## CsGa2I8Li [R-3]
r2SCAN+rVV10 results
average Bader charge of Cs: 0.85 e
average Bader charge of Li: 0.91 e
average Bader charge of Ga: 1.05 e
average Bader charge of I: -0.48 e

## antiperovskite CdNNi3
r2SCAN meta-GGA results
average Bader charge of Ni: 0.34 e
average Bader charge of Cd: 0.24 e
average Bader charge of N: -1.24 e

## F6HfSn [P2/c]
r2SCAN+rVV10 results
average Bader charge of Hf: 2.94 e
average Bader charge of Sn: 1.69 e
average Bader charge of F: -0.77 e

## Ba2Cu3P4 [Ibam]
r2SCAN meta-GGA results
average Bader charge of Ba: 1.31 e
average Bader charge of Cu: 0.21 e
average Bader charge of P: -0.82 e

## At6Cs2Pa [Fm-3m]
r2SCAN+rVV10 results
average Bader charge of Cs: 0.84 e
average Bader charge of Pa: 1.96 e
average Bader charge of At: -0.61 e

## Ga3I2Br [Cmcm]
r2SCAN+rVV10 results
average Bader charge of Ga: 0.50 e
average Bader charge of I: -0.46 e
average Bader charge of Br: -0.57 e

## O6SrV2 [C2/c]
r2SCAN meta-GGA results
average Bader charge of Sr: 1.70 e
average Bader charge of V: 2.28 e
average Bader charge of O: -1.04 e

## Au2Ge2PtSn2 [C2/m]
r2SCAN meta-GGA results
average Bader charge of Pt: -1.02 e
average Bader charge of Au: -0.65 e
average Bader charge of Sn: 0.81 e
average Bader charge of Ge: 0.35 e